DFT results

Formula & Case & Method & Remark & Result \\
\hline
*SiHI → *SiI + *H on C54-TiSi2(111) (Si-terminated) & - & r2SCAN+rVV10//rev-vdW-DF2 & not checked against measurements & reaction energy (each species adsorbed separately) 0.07 eV \\
Si(100)-(2×1) passivated with one F per dimer atom (two per dimer) & etch step (*Si)2(*SiF)Si• + Cl2(g) → (*Si)2(*SiF)SiCl + Cl(g) (the dangling bond taking Cl from Cl2), surface unit cell of 1.18 nm² & r2SCAN+rVV10 & not checked against measurements; other bonds change too; without the halogen atom's spin-orbit coupling & reaction energy (from the separated reactants to the separated products) -1.58 eV \\
F-terminated Si0.5Ge0.5(100)-(2×1) surface with one F per dimer atom & etch step H(g) → H (on its neighbour Si), with the surface's Ge-Si parted (the first reaction of H• near the Ge-Si back bond of (*Si)2GeF2; once the site has reacted with 1 F2), at a site where one Si atom starts bonded to Si at 2.35, Ge at 2.39, Ge at 2.39, Ge at 2.40 Å, 1.22 nm² cell & HSE06-D3(BJ)//r2SCAN+rVV10 with a ωB97M-V cluster correction & not checked against measurements; one random arrangement of the alloy & reaction energy (from the separated reactants to the product) -0.96 eV \\
decomposition of surface-bound CHNH to surface-bound CNH and hydrogen adatom on Mo(111) & - & r2SCAN+rVV10//rev-vdW-DF2 & not checked against measurements & reaction energy (each species adsorbed separately) -0.46 eV \\
amorphous TiO2 with 4.1×10¹⁴ OH/cm² & reaction O-H* + HfCl4 → O-HfCl3* + HCl at a full inhibitor layer of 3-hexyne (bound by hexyne + H* → C6H11*; 2.7 per nm²), less one molecule per cell,, 1.46 nm² surface unit cell & r2SCAN+rVV10 & not checked against measurements; one patch of a glass that a learned potential made & reaction energy (from the separated reactants to the adsorbed products) -1.27 eV \\
amorphous SiO2 with 4.1 OH per nm² & reaction [C2F3O2]* + Hf(NMe2)4 → NMe2* + [C2F3O2]Hf(NMe2)3 (Hf(NMe2)4 = tetrakis(dimethylamido)hafnium) at a full inhibitor layer of CF3COOH (bound by CF3COOH + OH* → C2O2F3* + H2O; 3.4 per nm²), 1.45 nm² cell & rev-vdW-DF2//r2SCAN+rVV10 & not checked against measurements; one patch of a glass that a learned potential made; the by-product is still bonded; the slab has a lower form & reaction energy (from the separated reactants to an intermediate that still holds the by-product) -0.67 eV \\
reaction between surface-bound Ta(CH3)(NH2)Cl2 and one hydrogen adatom to give Ta(NH2)Cl2 and CH4, both adsorbed, on the N-terminated (10-11) face of epsilon-phase TaN & - & RPBE//rev-vdW-DF2 & this method puts whole depositions too far uphill & reaction energy (each species adsorbed separately) 0.04 eV \\
conversion of cyclic CH2CHCHCHCHCH to open-chain CH2CHCHCHCHCH (both adsorbed) on Cu(111) & - & r2SCAN+rVV10//rev-vdW-DF2 & not checked against measurements & reaction energy (each species adsorbed separately) 0.64 eV \\
cyclo[C(CC)CHCHC(CH2)CHCH]* + O* → cyclo[C(CC)CHCHC(CH)CHCH]* + OH* on Ru(0001) & - & rev-vdW-DF2 & not checked against measurements & reaction energy (each species adsorbed separately) 0.73 eV \\
the reaction NH2* + O* → NH* + OH* on Rh(211) & - & optB88-vdW//rev-vdW-DF2 & not checked against measurements & reaction energy (each species adsorbed separately) 0.11 eV \\
decomposition of surface-bound CH3CH2CH to surface-bound CH3CH2C and hydrogen adatom on Ir(111) & - & r2SCAN+rVV10//rev-vdW-DF2 & not checked against measurements & reaction energy (each species adsorbed separately) -1.01 eV \\
reaction MoOCl4* + SiI3* → MoOCl3* + SiClI3* on the Si-terminated tetragonal MoSi2(112) surface & - & r2SCAN+rVV10//rev-vdW-DF2 & this method puts whole depositions too far uphill; the surface itself rearranges; an adsorbate has partly split & reaction energy (each species adsorbed separately) -0.91 eV \\
reaction HI* + O* → OH* + I* on Ru/Si-terminated CsCl-type RuSi(110) & - & rev-vdW-DF2 & not checked against measurements & reaction energy (each species adsorbed separately) -1.21 eV \\
MoO2(NH3)Br2* dissociation to MoO2(NH3)Br* and Br* on the Mo/N termination of β-Mo2N(001) & - & RPBE//rev-vdW-DF2 & this method puts whole depositions too far uphill & reaction energy (each species adsorbed separately) 0.12 eV \\
otherwise hydrogen-covered germanium (110) surface & reaction SiH2Cl* + H* → SiH2* + HCl(g) (elimination from an adsorbed fragment; the group's Cl leaves with the other site's H) at two bonded surface atoms (Ge-SiH2Cl and Ge-H), surface cell area 1.36 nm² & HSE06-D3(BJ)//r2SCAN+rVV10 & not checked against measurements; other bonds change too & reaction energy (to the separated products) 2.50 eV; reaction energy (to the adsorbed products, before desorption) 2.16 eV; desorption energy of the gaseous product 0.34 eV \\
amorphous HfO2 with 6.7×10¹⁴ OH/cm² & reaction C6H6N* + H2 → aniline + H* at a full inhibitor layer of aniline (bound by aniline + OH* → C6H6N* + H2O; 4.2 per nm²), 1.19 nm² surface unit cell & r2SCAN+rVV10 & this method missed its lab check on layers' densities and losses; one patch of a glass that a learned potential made & reaction energy (from the separated reactants to the adsorbed products) 0.92 eV; reaction energy (from the separated reactants to the separated products) 1.56 eV; desorption energy of the gaseous product 0.64 eV \\
a-MoO3 surface (4.1 OH nm⁻²) representing the native oxide of molybdenum & reaction O-H* + Hf(OtBu)4 → O-Hf(OtBu)3* + tBuOH (Hf(OtBu)4 = tetrakis(tert-butoxo)hafnium), 1.46 nm² surface unit cell & HSE06-D3(BJ)//r2SCAN+rVV10 & not checked against measurements; a structure isn't fully relaxed; one patch of a glass that a learned potential made & reaction energy (from the separated reactants to the separated products) -1.26 eV \\
the reaction CHCHCH* → CHCHC* + H* on Al-terminated RuAl(100) & - & r2SCAN+rVV10//rev-vdW-DF2 & not checked against measurements & reaction energy (each species adsorbed separately) 0.97 eV \\
(0001) surface of β-Si3N4 with 6.0 OH and 6.0 NH groups per square nanometre & reaction O-H* + Ru(EtCp)(NC4H4) → O-Ru(EtCp)* + pyrrole (Ru(EtCp)(NC4H4) = (ethylcyclopentadienyl)(pyrrolyl)ruthenium), 1.50 nm² surface unit cell & r2SCAN+rVV10 & not checked against measurements; the slab has a lower form & reaction energy (from the separated reactants to the adsorbed products) -0.23 eV; reaction energy (from the separated reactants to the separated products) 0.94 eV; desorption energy of the gaseous product 1.17 eV \\
wurtzite CoO(0001) with 5.7 bridging OH per nm² (a model of cobalt's native oxide) & reaction OH* + Hacac → acac* + H2O (Hacac = acetylacetone (enol)), 1.40 nm² cell & optB88-vdW//r2SCAN+rVV10 & not checked against measurements; this method nearly closes the oxide's gap & reaction energy (from the separated reactants to the adsorbed products) -1.43 eV; reaction energy (from the separated reactants to the separated products) -0.76 eV; desorption energy of the gaseous product 0.67 eV \\
a-Si2N2O (NH2: 1.7 nm⁻², OH: 3.4 nm⁻², NH: 3.4 nm⁻²) & reaction O-H* + B2H6 → O-BH2* + BH3* + H2 (with further changes of bonds), 1.18 nm² surface unit cell & ωB97M-V//r2SCAN+rVV10 & not checked against measurements; its edge-sharing tetrahedra may be unusually reactive; one patch of a glass that a learned potential made; other bonds change too; the slab has a lower form & reaction energy (from the separated reactants to the separated products) -0.46 eV \\
the reaction SiBrCl* → SiBr* + Cl* on Si-terminated TaSi2(10-12) & - & optB88-vdW//rev-vdW-DF2 & not checked against measurements & reaction energy (each species adsorbed separately) -0.64 eV \\
AlH(CH2CHCH2)* → Al(CH2CHCH2)* + H* on Al/Ir-terminated IrAl(110) & - & optB88-vdW//rev-vdW-DF2 & this method puts whole depositions too far uphill & reaction energy (each species adsorbed separately) -0.17 eV \\
splitting of chemisorbed SiFI into adsorbed SiI and a fluorine adatom on Si-terminated Mo3Si(110) & - & RPBE//rev-vdW-DF2 & not checked against measurements & reaction energy (each species adsorbed separately) 0.01 eV \\